threefold-coordinated Si atom (O_3≡Si•) near the interface of SiO$_{2}$ on Si(001) (model 2), 2.6 Å into the amorphous SiO2 from interface 1, total charge 0, reaction: among the atoms of Si• + HCl, a step that breaks H-Cl and Si-H and forms Si-H and Si-Cl | HSE06 + transition-state theory with a kT/h prefactor (remark: one path at one site in one model; a more direct path may be much lower; the dangling bond's spin starts on another atom; not checked against measurements) | log10 of the ZPE-corrected forward rate constant in s⁻¹ at 125 °C: -2.5 | log10 of the ZPE-corrected forward rate constant in s⁻¹ at 400 °C: 4.0 | log10(k$_{rev}$/s⁻¹) with zero-point energy correction at 125 °C: 1.2 | log10(k$_{rev}$/s⁻¹) with zero-point energy correction at 400 °C: 6.2
O vacancy near the SiO$_{2}$/Si$_{0.75}$Ge$_{0.25}$(001) interface, with Si$_{0.75}$Ge$_{0.25}$ strained to Si, 0.1 Å into the amorphous SiO2 from interface 1, total charge 0, reaction: Si-Si + H2 → Si-H + H-Si | r²SCAN+rVV10 + transition-state theory with a kT/h prefactor (remark: one path at one site in one model; not checked against measurements) | log10 of the ZPE-corrected forward rate constant in s⁻¹ at 125 °C: -14.3 | log10 of the ZPE-corrected forward rate constant in s⁻¹ at 400 °C: -3.0 | log10(k$_{rev}$/s⁻¹) with zero-point energy correction at 125 °C: -19.6 | log10(k$_{rev}$/s⁻¹) with zero-point energy correction at 400 °C: -6.1
O-vacancy defect near the interface of an amorphous SiO$_{2}$ film on amorphous InGaZnO$_{4}$ (model #2), 2.3 Å into the amorphous InGaZnO4 from interface 1, total charge +1, reaction: H in the O vacancy → the vacancy + H on a nearby anion | r²SCAN + transition-state theory with a kT/h prefactor (remark: one path at one site in one model; may include a change elsewhere in the stack; not checked against measurements) | log10 of the ZPE-corrected forward rate constant in s⁻¹ at 125 °C: -3.8 | log10 of the ZPE-corrected forward rate constant in s⁻¹ at 400 °C: 3.2
HfO$_{2}$/SiO$_{2}$ on a Si(110) substrate, Si dangling bond (backed by three Si, a centre of the Pb family) near the interface, 0.9 Å into the Si from interface 1, the upper (110) face of Si against SiO2, total charge 0, reaction: Si• + H2 → Si-H + H | HSE06 + transition-state theory with a kT/h prefactor (remark: one path at one site in one model; the released atom ends up bonded, not free; this method missed its lab check) | log10 of the ZPE-corrected forward rate constant in s⁻¹ at 125 °C: -2.4 | log10 of the ZPE-corrected forward rate constant in s⁻¹ at 400 °C: 4.1 | log10(k$_{rev}$/s⁻¹) with zero-point energy correction at 125 °C: 2.8 | log10(k$_{rev}$/s⁻¹) with zero-point energy correction at 400 °C: 7.2
V_O near the SiO$_{2}$/GaN interface on the polar faces of GaN, 0.7 Å into the amorphous SiO2 from interface 1, the Ga face, (0001), of GaN against SiO2, total charge 0, reaction: the O vacancy + H2 → 2 H on its cations | HISS + transition-state theory with a kT/h prefactor (remark: one path at one site in one model; not checked against measurements) | log10 of the ZPE-corrected forward rate constant in s⁻¹ at 125 °C: 7.2 | log10 of the ZPE-corrected forward rate constant in s⁻¹ at 400 °C: 9.8 | log10(k$_{rev}$/s⁻¹) with zero-point energy correction at 125 °C: -11.0 | log10(k$_{rev}$/s⁻¹) with zero-point energy correction at 400 °C: -1.0
a Si dangling bond (backed by two C and one N) near the interface of nitrided SiO2 on 4H-SiC(11-20), 0.6 Å into the 4H-SiC from interface 1, total charge 0, reaction: Si-H + HCl → Si-Cl + H2 | r²SCAN + transition-state theory with a kT/h prefactor (remark: one path at one site in one model; not checked against measurements) | log10 of the ZPE-corrected forward rate constant in s⁻¹ at 125 °C: 6.2 | log10 of the ZPE-corrected forward rate constant in s⁻¹ at 400 °C: 9.2 | log10(k$_{rev}$/s⁻¹) with zero-point energy correction at 125 °C: -7.3 | log10(k$_{rev}$/s⁻¹) with zero-point energy correction at 400 °C: 1.2